Simulation summary

* wurtzite AlN (P63mc), Be on Al's site next to a vacancy of N, charge +1, spin 1/2, about Cs symmetry, nucleus: Be with 3 N at 1.70 Å, part of the defect, 3.61 Å from the atom with the most spin: hybrid DFT (HSE06) ⁹Be hyperfine tensor principal value of least absolute size -0.39 MHz, intermediate-magnitude principal ⁹Be hyperfine value 0.94 MHz, largest-magnitude principal ⁹Be hyperfine value 0.97 MHz